cleavage of surface-bound acetylacetonate into adsorbed CH3C(O)CHC(CH2)O and one hydrogen adatom on the (111) face of Cu, acac: acetylacetonate; optB88-vdW//rev-vdW-DF2 (remark: not checked against measurements); reaction energy (each species adsorbed separately): 0.57 eV
a-Si3N4 with 4.3 NH2/nm² and 4.3 NH/nm², reaction C5H7O2* + H2O → Hacac + OH* at a full inhibitor layer of acetylacetone (enol) (bound by Hacac + NH2* → C5H7O2* + NH3; 3.4 per nm²), simulation cell cross-section 1.16 nm²; rev-vdW-DF2//r2SCAN+rVV10 (remark: r2SCAN+rVV10 missed its lab check on layers' densities and losses; its edge-sharing tetrahedra may be unusually reactive; one patch of a glass that a learned potential made; the slab has a lower form); reaction energy (from the separated reactants to the adsorbed products): -0.87 eV; reaction energy (from the separated reactants to the separated products): -0.30 eV; desorption energy of the gaseous product: 0.57 eV
CCCC(a) → CCC(a) + C(a) on the iridium (211) surface; optB88-vdW//rev-vdW-DF2 (remark: not checked against measurements); reaction energy (each species adsorbed separately): -0.28 eV
Mo(110) with 8.0×10¹⁴ O/cm² on its terrace, etch step *MoO + *O → MoO2(g) (the Mo is an adatom, and takes O from the terrace), 1.12 nm^2 surface supercell; rev-vdW-DF2//r2SCAN+rVV10 (remark: not checked against measurements; the initial surface has a lower form; the open-shell product is less sure); reaction energy (to the separated products): 4.70 eV
the reaction CN* → C* + N* on Rh(111); r2SCAN+rVV10//rev-vdW-DF2 (remark: not checked against measurements; the slab's lower magnetic state isn't used); reaction energy (each species adsorbed separately): -0.58 eV
amorphous HfO2 with 6.7 OH per nm², reaction [C2H3O2]* + Hf(NEtMe)4 → NEtMe* + [C2H3O2]Hf(NEtMe)3* (Hf(NEtMe)4 = tetrakis(ethylmethylamido)hafnium) at a full inhibitor layer of acetic acid (bound by AcOH + OH* → C2H3O2* + H2O; 6.7 per nm²), less one molecule per cell,, 1.19 nm² cell; rev-vdW-DF2//r2SCAN+rVV10 (remark: not checked against measurements; one patch of a glass that a learned potential made); reaction energy (from the separated reactants to the adsorbed products): 0.83 eV
amorphous Al2O3 with 7.2 OH per nm², reaction aniline → NHPh* + H* (by N-H scission), 1.11 nm² cell; HSE06-D3(BJ)//r2SCAN+rVV10 (remark: not checked against measurements; one patch of a glass that a learned potential made; other bonds change too; the slab has a lower form); reaction energy (from the separated reactants to the adsorbed products): -0.76 eV
bare Pt(111), reaction H2 → H* + H*, 1.07 nm² cell; rev-vdW-DF2//r2SCAN+rVV10 (remark: not checked against measurements; its electronic state is in doubt); reaction energy (from the separated reactants to the adsorbed products): -0.78 eV
bare WC(0001), ending in W, etch step ClF3(g) → Cl (on 3 W) + 3 F (each on 3 W) (ClF3 breaking its Cl-F bond), 0.88 nm² cell; r2SCAN+rVV10 (remark: not checked against measurements); reaction energy (from the separated reactants to the product): -13.71 eV
formation of Rh(CO)2* and HCl* from RhCl(CO)2* and H* on the Si-terminated (011) facet of MnP-type RhSi (b < a < c setting); rev-vdW-DF2 (remark: this method puts whole depositions too far uphill); reaction energy (each species adsorbed separately): 0.68 eV
otherwise clean pseudomorphic Si0.5Ge0.5(001)-2×1 on Si (−2.0% in-plane strain), reaction SiH2CH3* → SiH(CH3)* + H* (decomposition of an adsorbed fragment; the group's H moves to a surface Si atom that is three or more bonds from its site, and its Si atom bonds to a surface Ge atom that is two bonds from its site) at the two atoms of one dimer (Si-SiH2CH3 and Si-H), periodic surface cell, 2.36 nm²; HSE06-D3(BJ)//r2SCAN+rVV10 (remark: not checked against measurements; a state with two lone dangling bonds may have a lower, spin-polarized form; one random arrangement of the alloy); reaction energy: -0.14 eV
hydroxylated (-111) surface of monoclinic ZrO2, with 4.5 bridging OH groups per nm², reaction [C4H9S]* + HfCl4 → Cl* + [C4H9S]HfCl3 at a full inhibitor layer of butanethiol (bound by BuSH + OH* → C4H9S* + H2O; 3.0 per nm²), simulation cell cross-section 1.33 nm²; r2SCAN+rVV10 (remark: not checked against measurements); reaction energy (from the separated reactants to the separated products): 0.77 eV
amorphous WO3 with 4.1 × 10¹⁴ OH/cm² (model of W native oxide), reaction O-H* + MoO2Br2 → O-MoOBr2(OH)*, simulation cell cross-section 1.46 nm²; r2SCAN+rVV10 (remark: not checked against measurements; includes a surface proton's move; one patch of a glass that a learned potential made); reaction energy (from the separated reactants to the adsorbed products, with the surface annealed): -0.68 eV
surface dissociation step HCO* + * → CH* + O* on Al/Sc-terminated Al3Sc(111); rev-vdW-DF2 (remark: not checked against measurements); reaction energy (each species adsorbed separately): -1.85 eV
cleavage of Ti(CH3)Cl* into TiCl* and CH3* on γ-TiAl(110) terminated by Al; rev-vdW-DF2 (remark: this method puts whole depositions too far uphill); reaction energy (each species adsorbed separately): 0.74 eV
bare rutile SnO2(110), reaction SiMe3(NMe2) → SiMe3* + NMe2* (dissociative adsorption), periodic surface cell, 1.29 nm²; RPBE//r2SCAN+rVV10 (remark: not checked against measurements; charge probably enters the slab's conduction band, so it's sensitive to the k-mesh and method; sensitive to the slab's thickness; the path was followed in a higher electronic state); reaction energy (from the separated reactants to the product): -0.89 eV